formula; symmetry; case; theory; remark; result
ordered PbS0.5Te0.5; P-1, no. 2; V_S^0, 32-atom cell, chemical potentials of the pure elements; r2SCAN+rVV10+SOC; doubtful: it includes the strain energy of another functional's geometry; defect formation energy 2.03 eV
Fr2TlRhF6; Fm-3m, no. 225; (110) facet, 6.5 Å slab; TM; -; ionization potential 4.46 eV
Ca3InNSb2; Immm; Si substituting for Sb, 1 in 10; MACE-MPA-0 (machine-learned potential); -; substitution energy 1.85 eV
Sc5Ru4Pt; P4/mmm; (101) surface, 9.4 Å film; r2SCAN; -; work function 3.41 eV
NbFe4B2; Cmmm, no. 65; -; PBEsol; -; volume 9.6 Å³ per atom
Sr3V2O8; R-3m; Al substituting for V, 1 in 8; HSE06; -; "lattice constant a 5.617 Å; lattice constant c 20.15 Å; mean distance from the doped site to its 4 nearest neighbours 1.742 Å; change in volume per atom 0.031 %"
Sr2CuSO2; Immm, no. 71; -; PBEsol; -; volume 17.6 Å³ per atom
PdNiTe; Pnma, no. 62; (010) facet, 5.6 Å slab; r2SCAN+rVV10; -; surface energy 1.17 J/m²
Hf2ZrRhAu2Al3; Amm2, no. 38; Ti_Zr, 1 out of 4; r2SCAN; -; density of states within about 0.4 eV of the Fermi level 0.481 states/eV per atom
Al7P3As4; R3m, no. 160; As_Al^0 (site 1 of 7), 42-atom cell, chemical potentials of the pure elements; PBEsol; -; defect formation energy 2.40 eV
NaLiZnSe2; C2/m; (010) surface, 6.1 Å film; PBEsol; -; ionization potential 4.60 eV
BaTiO3; Amm2; Y substituting for Ba, 1 in 8; r2SCAN+SOC; doubtful: it includes the strain energy of another functional's geometry; substitution energy -0.18 eV